* Al2 C1 Hf4 N1 (P-3m1, No. 164): DFT-PBEsol ΔHf -0.97 eV/atom